DFT results

Calculations on a neutral missing Co atom (next to 8 Co and 4 Cu) in intermetallic Co5Cu3 (No. 42) (32-atom supercell) with GGA-PBEsol yield a density of states within about 0.4 eV of the Fermi energy of 1.043 states/eV per atom, a spin polarization ratio near the Fermi energy of -65.68 %, a total magnetization of the cell of 30.79 μ_B and a largest atomic spin magnetic moment of 1.694 μ_B. Calculations on a neutral missing Al atom in intermetallic Ni3CuAl2 (No. 65) (36-atom supercell) with r²SCAN+rVV10 yield a density of states within about 0.4 eV of the Fermi energy of 0.513 states/eV per atom. Calculations on vanadium replacing Zr in ordered Zr0.5Ti0.5Te2 (No. 10) (1 in every 4 substituted) with rVV10 yield a density of states within about 0.4 eV of the Fermi energy of 0.503 states/eV per atom, a spin polarization ratio near the Fermi energy of 22.02 %, a total magnetization of the cell of 2.024 μ_B and a largest atomic spin magnetic moment of 1.717 μ_B. With HSE06, we obtain for Mg3RuO6 (R-3) a density of states within about 0.4 eV of the Fermi energy of 0.190 states/eV per atom, a spin polarization ratio near the Fermi energy of 99.06 % and a largest atomic spin magnetic moment of 1.670 μ_B. Calculations on ordered In0.75Ga0.25Sb (No. 5) with OFR2 yield a density of states within about 0.4 eV of the Fermi energy of 0.426 states/eV per atom. With GGA-PBEsol, we obtain for In replacing Sb in hafnium zinc antimonide Hf5ZnSb3 (No. 193) (dopant: In, 8.33%) a density of states within about 0.4 eV of the Fermi energy of 0.487 states/eV per atom. Calculations on intermetallic Ru5Ni (No. 155) with LDA yield a density of states within about 0.4 eV of the Fermi energy of 0.993 states/eV per atom. With HSE06, we obtain for a neutral Ta self-interstitial in Ta3TiC2Sn2 (No. 156) (32-atom supercell) a density of states within about 0.4 eV of the Fermi energy of 0.380 states/eV per atom. With r²SCAN, we obtain for B replacing Se (site 2 of 2) in ordered ScSe0.75S0.25 (No. 65) (1 in every 12 substituted) a density of states within about 0.4 eV of the Fermi energy of 0.475 states/eV per atom. Calculations on Ga replacing Al (10-fold site) in τ4-FeAl3Si2 (No. 60) (1 in every 12 substituted) with r²SCAN+rVV10 yield a density of states within about 0.4 eV of the Fermi energy of 0.248 states/eV per atom. With TM, we obtain for AlB2-type NbB2 (P6/mmm) a density of states within about 0.4 eV of the Fermi energy of 0.328 states/eV per atom. With r²SCAN, we obtain for a neutral missing S atom in SnSTe (No. 109) (24-atom supercell) (remark: doubtful: the cells may differ in a second way, such as a distortion that only some of them made, so their differences needn't come from the stated change) a density of states within about 0.4 eV of the Fermi energy of 0.206 states/eV per atom. Calculations on intermetallic Pt5Ag6 (No. 12) with GGA-PBEsol yield a density of states within about 0.4 eV of the Fermi energy of 0.528 states/eV per atom, a Voigt–Reuss–Hill shear modulus of 55.12 GPa, an E_VRH of 150.1 GPa, a VRH Poisson's ratio of 0.362, a longitudinal wave velocity of the polycrystalline aggregate of 4.051 km/s and a transverse sound velocity v_t of the polycrystalline aggregate of 1.885 km/s. With WC, we obtain for Ga replacing Al (next to 8 Al, 3 Mo and 1 W) in intermetallic WMo2Al8 (No. 12) (1 in every 24 substituted) a density of states within about 0.4 eV of the Fermi energy of 0.204 states/eV per atom. Calculations on intermetallic MoFeIr6 (No. 123) with r²SCAN (remark: not the ground state) yield a density of states within about 0.4 eV of the Fermi energy of 0.688 states/eV per atom, a spin polarization ratio near the Fermi energy of 14.75 % and a largest atomic spin magnetic moment of 3.390 μ_B. With r²SCAN+SOC, we obtain for a neutral missing Ir atom (site 1 of 2) in intermetallic ZrTaIr6 (No. 123) (32-atom supercell) a density of states within about 0.4 eV of the Fermi energy of 0.614 states/eV per atom. Calculations on ordered TiW0.5Mo0.5Te4 (No. 25) with r²SCAN yield a density of states within about 0.4 eV of the Fermi energy of 0.625 states/eV per atom. Calculations on neutral antisite Ru on the W sublattice in intermetallic W2Ru5Ir (No. 139) (32-atom supercell) with SOGGA yield a density of states within about 0.4 eV of the Fermi energy of 0.853 states/eV per atom. Calculations on Sc3Au2Zn4 (C2/m) with BLYP yield a density of states within about 0.4 eV of the Fermi energy of 0.641 states/eV per atom. With GGA-PBEsol, we obtain for Cu replacing Co in intermetallic HfRhCoIn (No. 119) (1 in every 8 substituted) a density of states within about 0.4 eV of the Fermi energy of 0.557 states/eV per atom, a spin polarization ratio near the Fermi energy of 3.01 %, a total magnetization of the cell of 2.006 μ_B and a largest atomic spin magnetic moment of 1.044 μ_B. Calculations on a neutral N interstitial in intermetallic Ir2NiCu2Al3 (No. 35) (32-atom supercell) with BLYP yield a density of states within about 0.4 eV of the Fermi energy of 0.488 states/eV per atom. Calculations on Ta replacing Nb in hafnium niobium telluride HfNbTe4 (No. 164) (1 in every 4 substituted) with r²SCAN+D3(BJ) yield a density of states within about 0.4 eV of the Fermi energy of 0.431 states/eV per atom. Calculations on the zirconium chromium aluminum carbide ZrCrAlC (No. 187) with r²SCAN yield a density of states within about 0.4 eV of the Fermi energy of 0.392 states/eV per atom, a spin polarization ratio near the Fermi energy of 14.17 % and a largest atomic spin magnetic moment of 1.974 μ_B. With r²SCAN+SOC, we obtain for Ta replacing Hf in intermetallic HfPtGa6 (No. 166) (dopant: Ta, 25%) a density of states within about 0.4 eV of the Fermi energy of 0.291 states/eV per atom.